Simulation summary

Sc3Rh2Al (P4/mmm); r2SCAN; mean Bader effective charge Q_B of Sc 1.51 e; mean Bader effective charge Q_B of Rh -1.73 e; mean Bader effective charge Q_B of Al -1.06 e
SrCo2Zn3 (P6/mmm, #191); r2SCAN; mean Bader effective charge Q_B of Sr 1.33 e; mean Bader effective charge Q_B of Co -0.29 e; mean Bader effective charge Q_B of Zn -0.25 e
CsBiF4 (Cmcm, #63); r2SCAN; mean Bader effective charge Q_B of Cs 0.94 e; mean Bader effective charge Q_B of Bi 2.25 e; mean Bader effective charge Q_B of F -0.80 e
CaSc2Zn6 (P6/mmm, #191); r2SCAN; mean Bader effective charge Q_B of Ca 1.31 e; mean Bader effective charge Q_B of Sc 1.53 e; mean Bader effective charge Q_B of Zn -0.73 e
RhPdGe (Pnma, #62); r2SCAN; mean Bader effective charge Q_B of Rh -0.35 e; mean Bader effective charge Q_B of Pd -0.14 e; mean Bader effective charge Q_B of Ge 0.49 e
La4SbSe3 (Cmmm, #65); r²SCAN+rVV10; mean Bader effective charge Q_B of La 1.56 e; mean Bader effective charge Q_B of Sb -1.70 e; mean Bader effective charge Q_B of Se -1.51 e
K2GdIrO6 (Fm-3m, #225); r2SCAN; mean Bader effective charge Q_B of K 0.85 e; mean Bader effective charge Q_B of Gd 2.17 e; mean Bader effective charge Q_B of Ir 2.49 e; mean Bader effective charge Q_B of O -1.06 e
SrIrSn2Ge (I4mm, #107); r2SCAN; mean Bader effective charge Q_B of Sr 1.41 e; mean Bader effective charge Q_B of Ir -1.41 e; mean Bader effective charge Q_B of Sn 0.19 e; mean Bader effective charge Q_B of Ge -0.40 e
MgTi5N6 (C2/m); r2SCAN; mean Bader effective charge Q_B of Mg 1.72 e; mean Bader effective charge Q_B of Ti 1.88 e; mean Bader effective charge Q_B of N -1.86 e
Mg3Ga2 (P4/mbm, #127); r2SCAN; mean Bader effective charge Q_B of Mg 1.45 e; mean Bader effective charge Q_B of Ga -2.17 e
Ti8C5 (R-3m); r2SCAN; mean Bader effective charge Q_B of Ti 1.29 e; mean Bader effective charge Q_B of C -2.06 e
MgSc5N6 (C2/m, #12); r2SCAN; mean Bader effective charge Q_B of Mg 1.71 e; mean Bader effective charge Q_B of Sc 1.89 e; mean Bader effective charge Q_B of N -1.86 e
UAl2 (Fd-3m); r2SCAN; mean Bader effective charge Q_B of U 0.77 e; mean Bader effective charge Q_B of Al -0.38 e
La4GeS3 (R-3m, #166); r²SCAN+rVV10; mean Bader effective charge Q_B of La 1.59 e; mean Bader effective charge Q_B of Ge -1.80 e; mean Bader effective charge Q_B of S -1.52 e
TiMn2Co (F-43m); r2SCAN; mean Bader effective charge Q_B of Ti 1.23 e; mean Bader effective charge Q_B of Mn -0.08 e; mean Bader effective charge Q_B of Co -1.06 e
K2TlInBr6 (R3, #146); r²SCAN+rVV10; mean Bader effective charge Q_B of K 0.86 e; mean Bader effective charge Q_B of Tl 0.69 e; mean Bader effective charge Q_B of In 1.53 e; mean Bader effective charge Q_B of Br -0.66 e
Mn2TeSe2 (Immm, #71); r2SCAN; mean Bader effective charge Q_B of Mn 1.11 e; mean Bader effective charge Q_B of Te -0.59 e; mean Bader effective charge Q_B of Se -0.82 e
La4Co3 (R-3m); r2SCAN; mean Bader effective charge Q_B of La 1.00 e; mean Bader effective charge Q_B of Co -1.33 e
Mn3FeRh12 (P4/mmm, #123); r2SCAN; mean Bader effective charge Q_B of Mn 0.92 e; mean Bader effective charge Q_B of Fe 0.79 e; mean Bader effective charge Q_B of Rh -0.30 e
C22H14BrN3 (Cc, #9); r²SCAN+rVV10; mean Bader effective charge Q_B of C 0.11 e; mean Bader effective charge Q_B of H 0.12 e; mean Bader effective charge Q_B of N -1.29 e; mean Bader effective charge Q_B of Br -0.08 e
Hf2MoCo (P4/mmm); r2SCAN; mean Bader effective charge Q_B of Hf 1.20 e; mean Bader effective charge Q_B of Mo -1.15 e; mean Bader effective charge Q_B of Co -1.25 e
C15H13Br4NO4 (P-1, #2); r²SCAN+rVV10; mean Bader effective charge Q_B of C 0.36 e; mean Bader effective charge Q_B of H 0.06 e; mean Bader effective charge Q_B of O -1.17 e; mean Bader effective charge Q_B of N -1.28 e; mean Bader effective charge Q_B of Br -0.06 e
Ti4Ru5Sn (P4/mmm, #123); r2SCAN; mean Bader effective charge Q_B of Ti 1.47 e; mean Bader effective charge Q_B of Ru -1.28 e; mean Bader effective charge Q_B of Sn 0.55 e
rock-salt ZrP; r2SCAN; mean Bader effective charge Q_B of Zr 1.75 e; mean Bader effective charge Q_B of P -1.75 e
TmAuAl (Pnma, #62); r2SCAN; mean Bader effective charge Q_B of Tm 1.65 e; mean Bader effective charge Q_B of Au -2.96 e; mean Bader effective charge Q_B of Al 1.31 e
PdN2Se (Cmcm, #63); r²SCAN+rVV10; mean Bader effective charge Q_B of Pd 0.19 e; mean Bader effective charge Q_B of N -0.01 e; mean Bader effective charge Q_B of Se -0.18 e
La3GaO (P4/mmm, #123); r2SCAN; mean Bader effective charge Q_B of La 0.93 e; mean Bader effective charge Q_B of Ga -1.34 e; mean Bader effective charge Q_B of O -1.44 e
Ba3LaAg4 (P4/mmm, #123); r2SCAN; mean Bader effective charge Q_B of Ba 1.12 e; mean Bader effective charge Q_B of La 1.36 e; mean Bader effective charge Q_B of Ag -1.18 e
Mg2CuAl (P4mm, #99); r2SCAN; mean Bader effective charge Q_B of Mg 1.02 e; mean Bader effective charge Q_B of Cu -1.92 e; mean Bader effective charge Q_B of Al -0.12 e
Y2Ga3Al (Cm); r2SCAN; mean Bader effective charge Q_B of Y 1.51 e; mean Bader effective charge Q_B of Ga -1.13 e; mean Bader effective charge Q_B of Al 0.38 e
Ca7CrN6 (Pbcn); r2SCAN; mean Bader effective charge Q_B of Ca 1.39 e; mean Bader effective charge Q_B of Cr 1.56 e; mean Bader effective charge Q_B of N -1.88 e
MnP-type NiGe; r2SCAN; mean Bader effective charge Q_B of Ni -0.16 e; mean Bader effective charge Q_B of Ge 0.16 e